According to r2SCAN+rVV10, C2H6NO4RbS2 (P2_1/c) has a m*h,a of 9.0 m₀.

At the r2SCAN+rVV10 level, KAgPo (P4/nmm) shows a hole effective mass in the ab plane of 0.39 m₀ and a mh* (∥ c) of 4.0 m₀.

At the r2SCAN+rVV10 level, Ag3ZrBr7 (Cm) shows a hole effective mass along [010] of 1.1 m₀, an effective mass of holes at 18° to the c-axis of 1.4 m₀ and an effective hole mass along a direction tilted 18° from the normal to the b–c plane of 4.6 m₀.

According to r2SCAN, Na2TcF6 (P-3m1) has a hole effective mass in the ab plane of 6.4 m₀.

At the r2SCAN level, Rb4RuO4 (C2/m) shows an effective hole mass along a direction tilted 4° from the normal to the b–c plane of 29 m₀ and a hole effective mass along [010] of 44 m₀.

According to r2SCAN, Ba2Ti3O8 (C2/m) has an effective hole mass along a direction tilted 29° from the normal to the b–c plane of 1.2 m₀, an effective mass of holes at 29° to the c-axis of 4.1 m₀ and a hole effective mass along [010] of 4.9 m₀.

At the r2SCAN level, SrB2S4 (Cccm) shows a hole effective mass along [010] of 0.53 m₀, a m*h,a of 0.87 m₀ and a mh* (∥ c) of 1.3 m₀.

At the r2SCAN+rVV10 level, KGdSiS4 (P2_1) shows a hole effective mass along [010] of 0.49 m₀, a hole effective mass at 6° from [10−1] of 6.2 m₀ and a hole effective mass at 11° from [101] of 12 m₀.

At the r2SCAN+U level, CrV2O4 (I4_1/a) shows a hole effective mass in the ab plane of 3.6 m₀ and a mh* (∥ c) of 7.0 m₀.

At the r2SCAN+rVV10 level, AuAsTe2 (P2) shows a mh at 4° to [100] of 0.077 m₀, an effective mass of holes at 4° to the ab-plane normal of 0.48 m₀ and a hole effective mass along [010] of 1.9 m₀.

According to r2SCAN+U, TiBO3 (C2/c) has an effective hole mass mh along the reciprocal axis a* of 3.0 m₀, a mh* (∥ c) of 5.9 m₀ and a hole effective mass along [010] of 6.3 m₀.

At the r2SCAN level, RbInAs2O7 (P-1) shows a hole effective mass at 19° from [011] of 17 m₀.

At the r2SCAN+rVV10 level, BaAu2SnS4 (I222) shows a hole effective mass along [010] of 0.34 m₀, a mh* (∥ c) of 0.55 m₀ and a m*h,a of 1.7 m₀.

According to r2SCAN, Na3Tl3OsO8 (C2/m) has a hole effective mass along [010] of 1.2 m₀, an effective mass of holes at 3° to the c-axis of 1.5 m₀ and an effective hole mass along a direction tilted 3° from the normal to the b–c plane of 35 m₀.

At the r2SCAN+rVV10 level, Tl4RhSbCl12 (P4/mmm) shows a hole effective mass in the ab plane of 1.9 m₀.

According to r2SCAN+U+rVV10, Cs2VIBr5 (I4mm) has a hole effective mass in the ab plane of 1.6 m₀ and a mh* (∥ c) of 0.82 m₀.

At the r2SCAN level, NaLiInF5 (C2/c) shows a m*h,a of 3.5 m₀ and a hole effective mass along [010] of 14 m₀.

According to r2SCAN+rVV10, K2TbYSe4 (P2/m) has a hole effective mass along [010] of 0.51 m₀, a m*h,a of 0.52 m₀ and a hole effective mass mh* normal to the (001) plane of 2.9 m₀.

At the r2SCAN+rVV10 level, Y7RhBr12 (R-3) shows a hole effective mass in the ab plane of 1.6 m₀ and a mh* (∥ c) of 2.9 m₀.

According to r2SCAN+rVV10, K3Y2CrSe6 (C2/m) has a mh at 2° to [100] of 0.60 m₀, a hole effective mass along [010] of 0.68 m₀ and an effective mass of holes at 2° to the ab-plane normal of 3.8 m₀.

At the r2SCAN+rVV10 level, Ca2O(OH)2 (P-3m1) shows a hole effective mass in the ab plane of 2.1 m₀ and a mh* (∥ c) of 25 m₀.

According to r2SCAN, Sr3Ce2PuN6 (C2/m) has a hole effective mass along [010] of 0.66 m₀, an effective hole mass along a direction tilted 19° from the normal to the b–c plane of 2.0 m₀ and an effective mass of holes at 19° to the c-axis of 4.7 m₀.

According to r2SCAN, Na2LaSmS4 (P2/m) has an effective hole mass along a direction tilted 2° from the normal to the b–c plane of 1.0 m₀, an effective mass of holes at 2° to the c-axis of 2.2 m₀ and a hole effective mass along [010] of 2.3 m₀.

According to r2SCAN+rVV10, RbBCl4 (P-42_1c) has a hole effective mass in the ab plane of 5.1 m₀ and a mh* (∥ c) of 6.6 m₀.